Simulation summary

compound	symmetry	case	functional	result
Mg₃Be₃Zn₂S₈	C2/m, #12	under 4 GPa	DFT-PBE	longest Mg bond length in the first coordination shell 3.264 angstrom; relative change in volume ΔV/V0 -12.65 %
ZrTiSe₂Te₂	-	2D form, under an in-plane biaxial strain of +1.5%	DFT-PBE	lowest ω_opt(Γ) (< 0 if imaginary) 48.21 cm-1